{"formula": "bare W(100) surface", "case": "one impact of a neutral 25 eV He atom, incident along the normal, on a line that passes 1.36 Å from W at the top and 1.23 Å from W 1.5 Å below the top, slab at 0 K, at the moment of the greatest force on the projectile", "xc": "r²SCAN molecular dynamics", "remark": "one trajectory, not a mean", "total force on the impinging particle [eV/Å]": 52.2, "internuclear distance between the projectile and the closest W atom [Å]": 1.12, "kinetic energy carried by the projectile [eV]": 8.16}
{"formula": "clean (-111) surface of monoclinic HfO2", "case": "one impact of a neutral 15 eV Ar atom, incident along the normal, on a line that passes 0.80 Å from O 1.2 Å below the top and 1.59 Å from Hf 1.2 Å below the top, slab at 0 K, at the moment of the greatest force on the projectile", "xc": "r²SCAN molecular dynamics", "remark": "one trajectory, not a mean", "total force on the impinging particle [eV/Å]": 19.5, "internuclear distance between the projectile and the closest Hf atom [Å]": 1.94, "projectile depth below the topmost host atom (negative if above) [Å]": 0.04}
{"formula": "Si(100)-(2×1):F with one F per dimer Si atom", "case": "one impact of a neutral 35 eV Ar atom, incident along the normal, on a line that passes 1.31 Å from Si 2.5 Å below the top and 0.63 Å from Si 3.9 Å below the top, slab at 0 K, at the moment of the greatest force on the projectile", "xc": "r²SCAN molecular dynamics", "remark": "one trajectory, not a mean", "total force on the impinging particle [eV/Å]": 25.4, "internuclear distance between the projectile and the closest Si atom [Å]": 1.61, "projectile depth below the topmost host atom (negative if above) [Å]": 2.59, "kinetic energy carried by the projectile [eV]": 6.92}
{"formula": "bare Cu(111)", "case": "one impact of a neutral 25 eV Cl atom, incident along the normal, on a line that passes 0.71 Å from Cu at the top and 1.90 Å from Cu at the top, slab at 0 K, at the moment of the greatest force on the projectile", "xc": "r²SCAN molecular dynamics", "remark": "one trajectory, not a mean", "total force on the impinging particle [eV/Å]": 65.3, "internuclear distance between the projectile and the closest Cu atom [Å]": 1.38, "projectile depth below the topmost host atom (negative if above) [Å]": -1.07, "kinetic energy carried by the projectile [eV]": 11.06}
{"formula": "graphite(0001)", "case": "one impact of a neutral 48 eV Ar atom, incident along the normal, on a line that passes 0.08 Å from C at the top and 1.36 Å from C at the top, slab at 0 K, at the moment of the greatest force on the projectile", "xc": "r²SCAN molecular dynamics", "remark": "one trajectory, not a mean", "total force on the impinging particle [eV/Å]": 50.9, "internuclear distance between the projectile and the closest C atom [Å]": 1.27, "projectile depth below the topmost host atom (negative if above) [Å]": -0.98, "kinetic energy carried by the projectile [eV]": 18.36}
{"formula": "bare Pt(111) surface", "case": "one impact of a neutral 14.3 eV Xe atom, angle to normal: 45°, impact parameters: 1.59 Å and 1.69 Å (two top-layer Pt atoms), slab temperature: 0 K, time: at max. force on projectile", "xc": "r²SCAN molecular dynamics", "remark": "one trajectory, not a mean", "total force on the impinging particle [eV/Å]": 15.7, "internuclear distance between the projectile and the closest Pt atom [Å]": 2.09, "projectile depth below the topmost host atom (negative if above) [Å]": -1.71, "kinetic energy carried by the projectile [eV]": 8.94}